Computed values

Calculations on Cu4MgCo5O10 (Pm) with r2SCAN+U yield an enthalpy of formation of -1.23 eV atom⁻¹.
Calculations on RhOSe (R-3m) with r2SCAN+rVV10 yield an enthalpy of formation of -0.49 eV atom⁻¹.
With an optimally tuned hybrid (PBE-based), we obtain for SrPrCuSe3 (Pnma, orthorhombic) (remark: 4f levels left out) a calculated energy difference ΔEg between the smallest direct and fundamental band gaps using the optimally tuned (OT) hybrid of 0.00 eV, an optimally tuned αSR of 36.5 % and a position variance ⟨r²⟩ − ⟨r⟩² of the tuning Wannier function of 2.71 Å².
Calculations on the (001) surface plane of Nb12MoSn3 (Pmmm, orthorhombic) with r²SCAN yield a surface formation energy of 2.13 J m-2.